{"formula": "ordered Ge0.5Si0.5O2", "sg": "Cmmm", "case": "cell parameters taken from SnSiO4", "xc": "PBE0", "calculated band gap [eV]": 3.30}
{"formula": "YVSe4", "sg": "P-6m2", "xc": "optB88-vdW", "DOS spin polarization near EF [%]": 5.29, "maximum spin magnetic moment on a single atom [μB]": 1.174}
{"formula": "W4SeS7", "sg": "Cm", "case": "-1.6% biaxial strain in the (100) plane", "xc": "PBE+D3(BJ)", "cell parameter a [Å]": 25.18, "unit cell dimension b [Å]": 3.118, "cell parameter along the c axis [Å]": 5.399, "mass density [g/cm^3]": 8.330, "mean NN distance [Å]": 2.407, "shortest W–neighbor distance in the first coordination shell [Å]": 2.392}
{"formula": "hexagonal GST-147", "case": "ε_biax = -1% in the (0001) plane", "xc": "rev-vdW-DF2", "volume [A^3/atom]": 31.3}
{"formula": "BiSbTe3", "case": "sheet, -1.5% uniaxial strain in its plane, at right angles to a shortest lattice vector", "xc": "PBEsol", "strain-induced change in total energy [meV/atom]": 1.350, "uniaxial stress (tension positive) [N/m]": -0.829}
{"formula": "ordered PbSe0.5Te0.5", "sg": "R-3m", "xc": "LDA", "volume [A^3/atom]": 30.4}
{"formula": "HfZrTiN3", "sg": "Imm2", "case": "ε_biax = -0.75% in the (001) plane", "xc": "PBEsol", "density of states within about 0.2 eV of the Fermi energy [states/eV per atom]": 0.372, "strain-induced change in total energy [meV/atom]": 2.201, "mean biaxial stress (tension positive) [GPa]": -4.172}
{"formula": "NiCuSn2", "sg": "P-6m2", "xc": "PBEsol", "formation energy from the elements [eV per atom]": -0.20}